We ran an optimally tuned hybrid (PBE-based, with a spin-orbit correction) on pirquitasite (silver zinc tin sulfide) in I-4 and found that its calculated energy difference ΔEg between the smallest direct and fundamental band gaps using the optimally tuned (OT) hybrid is 0.00 eV. When tetragonal LiPN2 in I-42d is calculated with an optimally tuned hybrid (PBE-based), the calculated energy difference ΔEg between the smallest direct and fundamental band gaps using the optimally tuned (OT) hybrid is 0.90 eV, the SR exact-exchange weight from optimal tuning is 26.9 % and the position variance ⟨r²⟩ − ⟨r⟩² of the tuning Wannier function is 2.25 Å².